Mo<sub>8</sub>Ga<sub>40</sub>C (R-3) by DFT (r2SCAN) -> mean Bader charge (Mo) 0.06 e, mean Bader charge (Ga) 0.02 e, mean Bader charge (C) -1.27 e
BaLaCuTe2Se (Cmcm) by r2SCAN+rVV10 -> mean Bader charge (Ba) 1.42 e, mean Bader charge (La) 1.74 e, mean Bader charge (Cu) 0.21 e, mean Bader charge (Te) -1.10 e, mean Bader charge (Se) -1.18 e
PdTeBrCl (P-1) by r2SCAN+rVV10 -> mean Bader charge (Pd) 0.08 e, mean Bader charge (Te) 0.75 e, mean Bader charge (Br) -0.35 e, mean Bader charge (Cl) -0.48 e
Ce<sub>2</sub>W<sub>2</sub>N<sub>5</sub>H (Amm2) by DFT (r2SCAN) -> mean Bader charge (Ce) 1.94 e, mean Bader charge (W) 2.27 e, mean Bader charge (N) -1.57 e, mean Bader charge (H) -0.59 e
Ag<sub>2</sub>Nb<sub>3</sub>TeSe<sub>6</sub> (Amm2) by DFT (r2SCAN) -> mean Bader charge (Ag) 0.31 e, mean Bader charge (Nb) 1.40 e, mean Bader charge (Te) 0.02 e, mean Bader charge (Se) -0.81 e
In<sub>6</sub>Ga<sub>2</sub>Sn (C2/m) by DFT (r2SCAN) -> mean Bader charge (In) 0.07 e, mean Bader charge (Ga) -0.16 e, mean Bader charge (Sn) -0.08 e
kappa-Zr<sub>9</sub>Mo<sub>4</sub>Co by DFT (r2SCAN) -> mean Bader charge (Zr) 0.82 e, mean Bader charge (Mo) -1.28 e, mean Bader charge (Co) -2.26 e
HgPdP<sub>2</sub>O<sub>7</sub> (C2/c) by DFT (r2SCAN) -> mean Bader charge (Hg) 1.25 e, mean Bader charge (Pd) 1.04 e, mean Bader charge (P) 3.86 e, mean Bader charge (O) -1.43 e
Cs2CuBr4 (Pnma) by r2SCAN+U+rVV10 -> mean Bader charge (Cs) 0.85 e, mean Bader charge (Cu) 0.77 e, mean Bader charge (Br) -0.62 e
Co3Ta2S8 (Pbam) by DFT (r2SCAN) -> mean Bader charge (Co) 0.64 e, mean Bader charge (Ta) 1.94 e, mean Bader charge (S) -0.72 e
CaAsO<sub>3</sub> (P1) by DFT (r2SCAN) -> mean Bader charge (Ca) 1.65 e, mean Bader charge (As) 2.23 e, mean Bader charge (O) -1.29 e
Ti<sub>2</sub>PdPtCu<sub>2</sub>In<sub>2</sub> (P-4m2) by DFT (r2SCAN) -> mean Bader charge (Ti) 1.44 e, mean Bader charge (Pd) -1.18 e, mean Bader charge (Pt) -1.62 e, mean Bader charge (Cu) -0.37 e, mean Bader charge (In) 0.32 e
SrFeAl<sub>3</sub> (Pm-3m) by DFT (r2SCAN) -> mean Bader charge (Sr) 1.22 e, mean Bader charge (Fe) -4.25 e, mean Bader charge (Al) 1.01 e
Cs<sub>4</sub>NdAc<sub>3</sub>S<sub>8</sub> (R-3m) by r2SCAN+rVV10 -> mean Bader charge (Cs) 0.79 e, mean Bader charge (Nd) 1.98 e, mean Bader charge (Ac) 2.06 e, mean Bader charge (S) -1.42 e
hexagonal sodium niobium telluride NaNbTe2 (P63/mmc) by r2SCAN+rVV10 -> mean Bader charge (Na) 0.84 e, mean Bader charge (Nb) 1.13 e, mean Bader charge (Te) -0.98 e
ζ-Nb<sub>2</sub>O<sub>5</sub> by DFT (r2SCAN) -> mean Bader charge (Nb) 2.88 e, mean Bader charge (O) -1.15 e
NiPd<sub>3</sub>Cu<sub>6</sub> (P2<sub>1</sub>/m) by DFT (r2SCAN) -> mean Bader charge (Ni) 0.00 e, mean Bader charge (Pd) -0.30 e, mean Bader charge (Cu) 0.15 e
NaZr<sub>2</sub>F<sub>8</sub> (C2/m) by DFT (r2SCAN) -> mean Bader charge (Na) 0.93 e, mean Bader charge (Zr) 2.64 e, mean Bader charge (F) -0.78 e
Mg8InBi6 (R-3) by r2SCAN+rVV10 -> mean Bader charge (Mg) 1.51 e, mean Bader charge (In) 0.42 e, mean Bader charge (Bi) -2.09 e
Rh<sub>2</sub>Zn<sub>3</sub> (P4/m) by DFT (r2SCAN) -> mean Bader charge (Rh) -0.55 e, mean Bader charge (Zn) 0.37 e
Sc5In6 (Immm) by DFT (r2SCAN) -> mean Bader charge (Sc) 1.34 e, mean Bader charge (In) -1.11 e
Cs<sub>3</sub>K<sub>2</sub>NpF<sub>9</sub> (P-3m1) by r2SCAN+U -> mean Bader charge (Cs) 0.91 e, mean Bader charge (K) 0.88 e, mean Bader charge (Np) 2.76 e, mean Bader charge (F) -0.81 e
RbBe<sub>2</sub>ScCl<sub>8</sub> (R-3) by r2SCAN+rVV10 -> mean Bader charge (Rb) 0.89 e, mean Bader charge (Be) 1.72 e, mean Bader charge (Sc) 2.04 e, mean Bader charge (Cl) -0.80 e
Hf<sub>2</sub>VPt (P4/mmm) by DFT (r2SCAN) -> mean Bader charge (Hf) 1.11 e, mean Bader charge (V) -0.22 e, mean Bader charge (Pt) -2.01 e